* bare (110) face of molybdenum, reaction C2F3O* → CF3* + CO* at a full inhibitor layer of CF3COOH (bound by CF3COOH → C2OF3* + O* + ½ H2; 3.9 per nm²), 1.54 nm² cell: r²SCAN+rVV10 partial charge of the reacting Mo atom at the transition state from Bader analysis 0.71 e